{"compound": "WAl2Cu", "space_group": "No. 123", "system": "at the lattice parameters of WPt2Cu", "method": "hybrid DFT (HSE06)", "N(E) within ~0.2 eV of E_F [states/eV per atom]": 0.436}
{"compound": "TiTa2C2", "space_group": "Immm", "method": "DFT-PBEsol", "N(E) within ~0.2 eV of E_F [states/eV per atom]": 0.481, "Hill-averaged shear modulus G_H [GPa]": 125.9, "VRH Young's modulus [GPa]": 320.1, "ν_VRH": 0.271, "aggregate compressional wave velocity V_P [km/s]": 5.893, "transverse elastic wave velocity in the polycrystal [km/s]": 3.303}
{"compound": "rock-salt GaTe", "space_group": "Fm-3m", "method": "v2-sregTM", "N(E) within ~0.2 eV of E_F [states/eV per atom]": 0.416, "average v_F [10⁵ m/s]": 10.87}
{"compound": "Ca2O2Cl3", "space_group": "No. 12", "method": "DFT-PBEsol", "N(E) within ~0.2 eV of E_F [states/eV per atom]": 0.610, "Hill-averaged shear modulus G_H [GPa]": 9.38, "VRH Young's modulus [GPa]": 23.89, "ν_VRH": 0.274, "aggregate compressional wave velocity V_P [km/s]": 3.550, "transverse elastic wave velocity in the polycrystal [km/s]": 1.980}